Formula	Space group	System	Theory	Remark	Ionization energy [eV]	lab value
β-CsCl(001) surface	-	thickness t = 10.3 Å	GGA-PBEsol	-	5.83	CsCl (Pm-3m): ionisation energy = 7.71 eV (photoelectric threshold)
LiSbSe2(010) surface	P21/m	thickness t = 8.6 Å	rev-vdW-DF2	-	5.35	-
Al3NPSb(010) surface	Cm	thickness t = 5.4 Å	r²SCAN	-	5.18	-
Hg2Zn2S3Se	P3m1	(11-20) surface, 4.1 Å film	GGA-PBE	-	5.79	-
β-NaAlO2(010) surface	-	thickness t = 7.1 Å	GGA-PBE	-	5.70	-
ZrSSe	P3m1	nanosheet, 4-layer	HSE06@PBE	doubtful	6.22	-
GaAlP2	R3m	(11-20) surface, 5.8 Å film	HSE06@PBE	-	6.00	-
InGa2As2Sb	P3m1	(11-20) surface, 4.3 Å film	LDA	-	5.33	-
AlB3N3P(010) surface	Cm	thickness t = 5.6 Å	vdW-DF-C09	-	5.38	-
InSb3Te6	Cm	nanosheet, 1L	PBE+D3	doubtful	4.69	-
CdHgZnTe3(010) surface	Imm2	thickness t = 9.0 Å	HSE06@PBE	-	5.51	-
ordered Sn0.25Si0.25Ge0.5(11-20) surface	R3m	8.2 Å layer with hydrogen surface passivation	GGA-PBEsol	-	4.51	-
Zn2SO(110) surface	P4/mmm	thickness t = 9.5 Å	GGA-PBE	-	5.39	-
CuPt-ordered InGaSb2	R3m	(11-20) surface, 6.8 Å film	LDA	-	4.72	-
ZnTiSb2	R3m	nanosheet, 2-layer	PBE+D3(BJ)	doubtful	4.38	-
GeSc2Se2Te2	Imm2	(010) surface, 8.7 Å film	HSE	-	5.26	-